First-principles data

formula & case & method & remark & result \\
\hline
a-GaZnO (Ga:Zn = 1:2) & O atom (bonded to 2 Ga and 1 Zn; 3.56 Å from the defect) at an O vacancy with one H 3.8 Å away (charge -1; as H on metal; the missing O was bonded to 2 Ga and 1 Zn; the metals nearest to the vacant site are Zn at 1.7 Å, Ga at 1.8 Å, Zn at 2.1 Å, Zn at 2.4 Å and Zn at 2.8 Å) & HSE06 on r2SCAN geometries & such values missed their lab check; a learned potential made the glass; metals trap two of the electrons, and in HSE06 such forms are almost never as stable as charge +1 & NQCC C_Q for ¹⁷O 3.80 MHz \\
a-GaZnO (Ga:Zn = 5:1) & O atom (bonded to 2 Ga and 2 Zn; 2.95 Å from the defect) at an O vacancy (charge 0; the missing O was bonded to 3 Ga; nearest metals Ga at 1.4 Å, Ga at 1.6 Å, Ga at 2.0 Å, Ga at 2.8 Å and Zn at 3.1 Å) & r2SCAN & such values missed their lab check; a learned potential made the glass; the sign means little, as η is near 1 & NQCC C_Q for ¹⁷O 2.92 MHz; quadrupolar asymmetry 0.92 \\
a-InZnO (In:Zn = 5:1) & O atom (bonded to 1 In and 2 Zn; 2.69 Å from the defect) at interstitial H (charge -1; as H on metal; nearest metals Zn at 1.7 Å, In at 2.2 Å, In at 2.4 Å, Zn at 3.1 Å and In at 3.1 Å) & LAK on r2SCAN geometries & such values missed their lab check; a learned potential made the glass; usually not the lowest form at this charge; includes a lasting rearrangement of the glass & NQCC C_Q for ¹⁷O 2.75 MHz \\
amorphous In-Ga-Zn oxide (In:Ga:Zn = 3:2:1) & O atom (bonded to 2 In and 1 Ga at 1.84 to 2.10 Å), defect-free, quenched sample 4 & LAK on r2SCAN geometries & such values missed their lab check; a learned potential made the glass; the sign means little, as η is near 1 & NQCC C_Q for ¹⁷O 4.28 MHz \\
amorphous In-Zn oxide (In:Zn = 2:1) & O atom (bonded to 3 In and 1 Zn; 3.31 Å from the defect) at an O vacancy with one H 3.7 Å away (charge -1; as H on metal; the missing O was bonded to 1 In and 2 Zn; the metals nearest to the vacant site are Zn at 1.7 Å, In at 1.8 Å, Zn at 1.8 Å, Zn at 3.0 Å and In at 3.4 Å) & LAK on r2SCAN geometries & such values missed their lab check; a learned potential made the glass; it may ionize in a larger cell; metals trap two of the electrons, and in HSE06 such forms are almost never as stable as charge +1 & NQCC C_Q for ¹⁷O 2.98 MHz \\
amorphous In-Ga oxide (In:Ga = 1:5) & O atom (bonded to 1 In and 3 Ga; to 1 In and 2 Ga without the defect; 3.80 Å from the defect) at an O vacancy (charge 0; the missing O was bonded to 4 Ga; nearest metals Ga at 1.5 Å, Ga at 2.0 Å, Ga at 2.3 Å, Ga at 2.4 Å and Ga at 3.3 Å) & HSE06 on r2SCAN geometries & such values missed their lab check; a learned potential made the glass & NQCC C_Q for ¹⁷O 2.00 MHz \\
amorphous form of In₂O₃ & O atom (bonded to 3 In at 2.09 to 2.17 Å), defect-free, quenched sample 5 & r2SCAN with semicore states & such values missed their lab check; a learned potential made the glass & NQCC C_Q for ¹⁷O 4.00 MHz \\
a-InGaO (In:Ga = 2:1) & O atom (bonded to 2 In and 2 Ga; 3.36 Å from the defect) at an O vacancy holding one H (charge +1; as H on metal; the missing O was bonded to 1 In and 2 Ga; nearest metals In at 1.6 Å, Ga at 1.9 Å, Ga at 3.2 Å, In at 3.2 Å and Ga at 3.3 Å) & HSE06 on r2SCAN geometries & such values missed their lab check; a learned potential made the glass; includes a lasting rearrangement of the glass & NQCC C_Q for ¹⁷O 1.96 MHz \\